Crystal & Space group & System & Functional & Result \\
\hline
NiAgCu2 & I4/mmm & (100) surface, 3.7 Å film & r²SCAN & near-Fermi-level density of states (DOS, window half-width ≈ 0.2 eV) 0.536 states/eV per atom \\
Ag2CuO & C2/m & - & r²SCAN & near-Fermi-level density of states (DOS, window half-width ≈ 0.4 eV) 0.276 states/eV per atom; ΔE_mix vs. P-31m Ag3O and P-31m Cu3O 11.96 meV per atom \\
Al3Cu2 & P-3m1 & rhodium incorporated on the aluminum sublattice (6-fold site), substituted fraction x = 1/18 & r²SCAN & near-Fermi-level density of states (DOS, window half-width ≈ 0.4 eV) 0.241 states/eV per atom \\
CuIrS2 & - & film, in (11-20) orientation,, thickness ≈ 14 Å, indices referred to the ordered cell & optPBE-vdW & calculated direct gap Eg,dir 0.246 eV \\
Nb2Ta3 & I4/mmm & - & GGA-PBEsol & near-Fermi-level density of states (DOS, window half-width ≈ 0.4 eV) 1.357 states/eV per atom \\
O4V2Zn & R3m & neutral missing oxygen atom (site 2 of 4), cell size N_atoms = 28 & PBEsol+DMFT & maximum long-time d-shell magnetic moment in the paramagnetic phase 2.177 μB; largest unscreened (instantaneous) d-shell local moment 2.418 μB \\
rock-salt InTe & - & germanium incorporated on the indium sublattice, substituted fraction x = 1/16 & GGA-PBEsol & near-Fermi-level density of states (DOS, window half-width ≈ 0.4 eV) 0.420 states/eV per atom \\
AgNi5Se8 & I-4m2 & neutral antisite selenium on the nickel sublattice (4-fold site), cell size N_atoms = 28 & HSE06 & near-Fermi-level density of states (DOS, window half-width ≈ 0.4 eV) 0.411 states/eV per atom \\
Au2Pd6Zr & C2/m & (100)-oriented surface, 12.6 Å thin film & GGA-PBEsol & near-Fermi-level density of states (DOS, window half-width ≈ 0.2 eV) 0.599 states/eV per atom \\
K2FeC4O4 & Fddd & neutral C interstitial, 44-atom cell & HSE06 & calculated largest Eg near the Fermi energy 2.902 eV; calculated occupied-unoccupied gap 2.902 eV \\
AgInSeTe & I2_12_12_1 & - & r²SCAN & formation enthalpy -0.44 eV/atom \\
Ni3Rh2 & Immm & (001)-oriented surface, 6.4 Å thin film & SOGGA & net spin moment 0.65 μB/atom \\
Ca3TaN3 & Cmcm & - & r²SCAN & calculated direct gap Eg,dir 1.001 eV \\
Sc4TeS3Se & P-1 & - & r²SCAN & average distance from S to its 4 nearest neighbors 2.600 Å \\
BMoTa & Cmcm & - & r2SCAN+rVV10+SOC & formation enthalpy -0.61 eV/atom \\
Co4NiPd & P-6m2 & - & EAM (force field) & V/N 11.8 Å^3/atom \\